- NaDyO2 in I41/amd: r²SCAN shifted to the HSE06 gap RI (long-wavelength limit) 1.83, ion-clamped dielectric constant 3.35, RI at 589 nm 1.86, birefringence Δn at long wavelengths 0.032, optical anisotropy Δn (589 nm) 0.033, Abbe number (νd) 41
- Sr3OS2 in No. 164: r²SCAN shifted to the HSE06 gap RI (long-wavelength limit) 2.03, ion-clamped dielectric constant 4.12, RI at 589 nm 2.10, birefringence Δn at long wavelengths 0.025, optical anisotropy Δn (589 nm) 0.027, Abbe number (νd) 20
- Ca2AuN in R-3m: r²SCAN shifted to the HSE06 gap RI (long-wavelength limit) 3.15, ion-clamped dielectric constant 9.92, RI at 589 nm 4.08, birefringence Δn at long wavelengths 0.200, optical anisotropy Δn (589 nm) 0.456, direct-transition absorption onset at α = 1 × 10⁴ cm⁻¹ 1.47 eV
- Li3Ag(NO3)4 in No. 155: r²SCAN shifted to the HSE06 gap RI (long-wavelength limit) 1.72, ion-clamped dielectric constant 2.96, RI at 589 nm 1.75, birefringence Δn at long wavelengths 0.360, optical anisotropy Δn (589 nm) 0.392, Abbe number (νd) 29
- C12H8Eu2N4O14 in No. 15: r²SCAN+rVV10 shifted to the HSE06 gap RI (long-wavelength limit) 1.71, ion-clamped dielectric constant 2.91, RI at 589 nm 1.77, birefringence Δn at long wavelengths 0.209, optical anisotropy Δn (589 nm) 0.243, direct-transition absorption onset at α = 1 × 10⁴ cm⁻¹ 2.70 eV
- Li2AgRhF8 in No. 65: r²SCAN shifted to the HSE06 gap RI (long-wavelength limit) 1.81, ion-clamped dielectric constant 3.29, RI at 589 nm 2.09, birefringence Δn at long wavelengths 0.345, optical anisotropy Δn (589 nm) 0.637, direct-transition absorption onset at α = 1 × 10⁴ cm⁻¹ 2.07 eV
- Li2Cd3Br8 in C2/m: r²SCAN+rVV10 shifted to the HSE06 gap RI (long-wavelength limit) 1.91, ion-clamped dielectric constant 3.66, RI at 589 nm 1.96, birefringence Δn at long wavelengths 0.013, optical anisotropy Δn (589 nm) 0.013, Abbe number (νd) 27
- CsRb2OsO4 in No. 119: r²SCAN shifted to the HSE06 gap RI (long-wavelength limit) 1.91, ion-clamped dielectric constant 3.64, RI at 589 nm 1.97, birefringence Δn at long wavelengths 0.292, optical anisotropy Δn (589 nm) 0.343, direct-transition absorption onset at α = 1 × 10⁴ cm⁻¹ 2.70 eV